Calculated properties

Within r2SCAN+rVV10, Pt substituting for Ta in TaS2 (R-3m) (1 in 8) is found to have an average DOS within approximately ±0.4 eV of the Fermi level of 0.462 states/eV per atom.
Within r2SCAN, BaPd$_2$Au (R$\bar{3}$m, no. 166) is found to have an average volume per atom of 24.7 Å³/atom.
Neutral interstitial B in USiSe (I4/mmm, no. 139) (30-atom cell, chemical potentials of the pure elements) was studied in r2SCAN (remark: doubtful), where its E$_f$ equals 0.32 eV.
Within r2SCAN, Ta3W (P4/mmm) is found to have a θ$_D$ from elastic constants of 267.4 K.
Within PBEsol, La$_2$PTe (Pmmn, no. 59) is found to have a ΔE$_f$ of -1.64 eV atom⁻¹.
Within BLYP, the (100) surface of Ir2Co (C2/m) (18.6 Å film) is found to have a net spin moment of 0.62 μB per atom.
Zr substituting for W in TaWGeSi$_3$ (P4mm, no. 99) (site fraction 1/4) was studied in HSEsol+SOC, where its average DOS within approximately ±0.4 eV of the Fermi level equals 0.218 states/eV per atom.
A neutral Hf-on-Ga antisite (12-fold site) in Hf3Co2Ga4 (P3) (27-atom cell) was studied in HISS, where its average DOS within approximately ±0.4 eV of the Fermi level equals 0.298 states/eV per atom.
Within HSE06, the (11-20) surface of RaWF6 (R-3m) (11.4 Å film) (remark: doubtful: the result may owe much to the strain of another method's geometry) is found to have a calculated smallest direct gap of 0.569 eV.
MnPdP(100) (P4/nmm, no. 129) (5.4 Å slab) was studied in HSE06, where its net spin moment equals 1.33 μB per atom.
ordered ScSe$_{0.25}$S$_{0.75}$ (Cmmm, no. 65) was studied in r2SCAN, where its average DOS within approximately ±0.4 eV of the Fermi level equals 0.480 states/eV per atom.
ZrFe$_2$Zn$_{20}$ (Fd$\bar{3}$m, no. 227) was studied in SevenNet-0 (machine-learned potential), where its bulk modulus B equals 99 GPa.
Within r2SCAN, a neutral Ag vacancy in AgS2 (Pa-3) (24-atom cell) is found to have a mean outward relaxation of the nearest neighbours around the defect of 0.086 Å and a maximum atomic displacement in the host lattice of 0.115 Å.
A neutral missing vanadium atom (next to 4 Ru and 4 V) in V$_3$Ru (Fm$\bar{3}$m, no. 225) (32-atom host supercell, Ru-rich regime) was studied in HSE06 (remark: doubtful: it includes the strain energy of another functional's geometry), where its E$_f$ equals 3.26 eV.
Cr substituting for Ni in perovskite LaNiO$_3$ (R$\bar{3}$c, no. 167) (site fraction 1/8) was studied in r2SCAN, where its lattice parameter a equals 5.478 Å, its c equals 13.11 Å, its mean dopant-site bond length (CN = 6) equals 1.918 Å and its per-atom volume change ΔV/V$_0$ equals 2.122 %.
A15 V$_3$Pd (Pm$\bar{3}$n, no. 223) was studied in r2SCAN, where its average DOS within approximately ±0.4 eV of the Fermi level equals 1.272 states/eV per atom.
ordered InP$_{0.5}$As$_{0.25}$Sb$_{0.25}$(11$\bar{2}$0) (P3m1, no. 156) (4.3 Å slab) was studied in HISS, where its calculated electronic band gap equals 2.57 eV.
Within OFR2, Ra$_2$AsI (R$\bar{3}$m, no. 166) (remark: doubtful) is found to have an electron effective mass of 0.49 m0.
Within LDA, ordered Zr$_{0.5}$Ti$_{0.5}$Pd(110) (P4/mmm, no. 123) (13.0 Å slab) is found to have a work function of 4.11 eV.
ordered Hf$_{0.5}$Zr$_{0.25}$Ti$_{0.25}$N(11$\bar{2}$0) (R$\bar{3}$m, no. 166) (7.9 Å slab) was studied in r2SCAN+rVV10, where its average DOS within approximately ±0.2 eV of the Fermi level equals 0.504 states/eV per atom.
Within r2SCAN, F substituting for N in chalcopyrite-type CuPN$_2$ (site fraction 1/16) is found to have a substitution energy of 0.22 eV.
Within r2SCAN, the (100) surface of Zr2N2O (C2/m) (9.5 Å film) is found to have a valence band maximum below the vacuum level of 4.31 eV.
YSc$_2$Ni$_3$(110) (P4/mmm, no. 123) (9.0 Å slab) was studied in HSE06 (remark: doubtful: it includes the strain energy of another functional's geometry), where its surface energy σ equals 1.20 J/m2.
BaMn$_2$Sn$_2$ (I4/mmm, no. 139) was studied in LDA, where its average DOS within approximately ±0.4 eV of the Fermi level equals 0.611 states/eV per atom and its largest on-site spin moment equals 3.272 μ_B.
Within r2SCAN+rVV10, Ca$_2$MnI$_6$ (P$\bar{3}$1m, no. 162) is found to have a lattice parameter a of 7.544 Å, a c of 6.957 Å, a ρ of 4.342 g/cm3, a mean nearest-neighbor separation of 2.976 Å and an average layer spacing d$_{avg}$ of 6.957 Å.
Within PBEsol, Ag substituting for Zn in LaPt$_2$Zn$_2$ (P2/m, no. 10) (site fraction 1/12) is found to have an average DOS within approximately ±0.4 eV of the Fermi level of 0.468 states/eV per atom.
VCr$_3$Fe$_5$ (Imm2, no. 44) was studied in MACE-MPA-0 (machine-learned potential), where its average volume per atom equals 11.9 Å³/atom.
InRuCo$_2$C (Cmmm, no. 65) was studied in PET-OMat-S (machine-learned potential), where its average volume per atom equals 12.2 Å³/atom.
A (11-20) film of BaGeAs (about 9 Å thick, with Sb for the outermost As) was studied in PBEsol, where its average DOS within approximately ±0.2 eV of the Fermi level equals 0.383 states/eV per atom.
Within GW (G0W0 from r2SCAN), Sr$_2$H$_2$BrI (P4mm, no. 99) is found to have a calculated largest energy gap near the Fermi level of 5.521 eV and a calculated HOMO-LUMO energy gap ΔE$_{HL}$ of 5.521 eV.
Ag substituting for In in InNbO$_4$ (indium niobate) (P2/c, no. 13) (site fraction 1/4) was studied in LDA (remark: doubtful: the moment doesn't fit the electron count, so bands are partly filled on this k-mesh), where its cell spin magnetic moment equals 1.818 μ_B and its largest on-site spin moment equals 0.629 μ_B.
LiZrRhPb (F$\bar{4}$3m, no. 216) was studied in PBEsol (remark: without LO-TO splitting), where its highest optical phonon frequency at Γ equals 370 1/cm.